First-principles data

Calculations on AgK3Rb2O2Te (Pmm2) with HSE06 yield a calculated band gap of 2.57 eV.

With HSE06, we obtain for AlInLa2 (P4/mmm) a volume of 29.2 Å3/atom.

Calculations on Ni4AuIn3 (P4/mmm) with r2SCAN+rVV10 yield a calculated band gap of 0.00 eV.

With OFR2, we obtain for BaS3 (barium trisulfide) (Aea2) (-1.2% uniaxial deformation along [010]) a ΔE vs. the undeformed cell of 0.316 meV per atom and a uniaxial normal stress (compression negative) of -0.299 GPa.

Calculations on Ga4InP5 (R3m) with HSE06 yield a calculated E_g^dir of 2.012 eV.

Calculations on GaB2As3 (Imm2) with HSE06 yield a calculated E_g^dir of 1.506 eV.

With mBEEF, we obtain for Ni2Co2Cr (C2/m) an electronic density of states near the Fermi level (within about 0.4 eV) of 1.105 states/eV per atom, a spin polarization near E_F of -10.09 % and a largest local spin magnetic moment μ_spin of 2.584 μB.

With r2SCAN, we obtain for RuCo2Ta (P4/mmm) a volume of 12.7 Å3/atom.

With PBEsol, we obtain for TiHf3C4 (I4/mmm) a stiffness matrix element C33 of 536.5 GPa, a stiffness matrix element C44 of 170.2 GPa, a VRH Poisson's ratio of 0.201, a polycrystalline longitudinal elastic wave velocity v_l of 6.667 km s⁻¹, a polycrystalline shear wave velocity of 4.077 km s⁻¹ and a Debye temperature from elastic wave velocities of 590.4 K.

With r2SCAN, we obtain for NbHf3C4 (P4/mmm) a ΔH_f of -1.04 eV/atom.

Calculations on V2YLaO8 (I-4m2) with r2SCAN yield a volume of 14.2 Å3/atom.

With PET-OMat-S+D3(BJ) (machine-learned potential), we obtain for Ga3InTe2Se2 (R3m) (biaxial ε_∥ = +0.5%, (0001) plane) a volume of 28.5 Å3/atom.

With r2SCAN, we obtain for GaIn5As2Sb4 (C2) (remark: without LO-TO splitting) an ω_max(Γ) of 214 1/cm.

Calculations on Au4Cr (C2/m) with HSE06 yield a net spin moment of 0.00 μB/atom.

Calculations on SnCdLi2S3Se (Cm) with PET-MAD-S 1.6 (machine-learned potential) yield a volume of 23.5 Å3/atom.

With r2SCAN, we obtain for ilmenite-type lithium niobate (R-3) (biaxial ε_∥ = -0.5%, (0001) plane) a min. optical phonon freq. at Γ (imag. as negative) of 174.6 1/cm, a direction-averaged optical dielectric constant of 4.158, a directionally averaged long-wavelength refractive index of 2.039 and a double refraction (n_e − n_o) of -0.385. In the lab, unstrained LiNbO3 (R3c) shows an electronic permittivity of 4.5 (single crystal, at 1060 nm, square of refractive index at 1.06 um), a refractive index of 2.25 (visible) and a size of the birefringence of 0.09 (single crystal, at 589 nm).